First-principles data

We ran DD-PBE0 on HSE06 geometries on zirconium replacing aluminum adjacent to the nitrogen vacancy in wurtzite aluminium nitride (P6$_{3}$mc) (charge 0, spin 1, about Cs symmetry, nucleus: N with 4 Al at 1.90 to 1.94 Å and 1 Zr at 2.86 Å, 2.86 Å from the atom with the most spin) and found that its ¹⁴N isotropic hyperfine coupling constant is 8.52 MHz, its ¹⁴N anisotropic hyperfine constant b (A∥ = a + 2b) is 0.90 MHz, its ¹⁴N nuclear quadrupole coupling constant is 0.67 MHz and its Voronoi spin population of the atom is 0.055 electrons.
We ran HSE06 on Mn on Ga's site next to a vacancy of N in wurtzite GaN (P63mc) (charge +2, spin 3/2, about Cs symmetry, nucleus: N with 1 Mn at 1.91 Å and 3 Ga at 1.98 to 1.99 Å, 1.91 Å from the atom with the most spin) (remark: may be spin-contaminated) and found that its ¹⁴N isotropic hyperfine coupling constant is -5.22 MHz, its ¹⁴N anisotropic hyperfine constant b (A∥ = a + 2b) is -2.36 MHz, its ¹⁴N nuclear quadrupole coupling constant is 1.09 MHz, its EFG asymmetry (V$_{xx}$ − V$_{yy}$)/V$_{zz}$ is 0.28, its Voronoi spin population of the atom is -0.086 electrons and its atomic s spin population ρ$_{s}$ (PAW sphere) is -0.007 electrons.
We ran PBEsol on HSE06 geometries on hafnium replacing silicon adjacent to the nitrogen vacancy in beta-trisilicon tetranitride (charge 0, spin 1/2, on the N site with 3 Si at a mean 1.73 Å, about Cs symmetry, nucleus: N with 3 Si at 1.72 to 1.73 Å, 3.82 Å from the atom with the most spin, mean of 2 alike) and found that its ¹⁴N isotropic hyperfine coupling constant is 4.25 MHz, its ¹⁴N anisotropic hyperfine constant b (A∥ = a + 2b) is 0.86 MHz, its ¹⁴N nuclear quadrupole coupling constant is -2.10 MHz and its Voronoi spin population of the atom is 0.015 electrons.
We ran DD-PBE0 on HSE06 geometries on Mg on B's site in BN (F-43m) (charge 0, spin 1/2, about C3v symmetry, nucleus: N with 4 B at 1.56 to 1.57 Å, 2.34 Å from the atom with the most spin, mean of 3 alike) and found that its ¹⁴N isotropic hyperfine coupling constant is 5.19 MHz, its ¹⁴N anisotropic hyperfine constant b (A∥ = a + 2b) is 4.38 MHz, its ¹⁴N nuclear quadrupole coupling constant is 0.53 MHz and its Voronoi spin population of the atom is 0.068 electrons.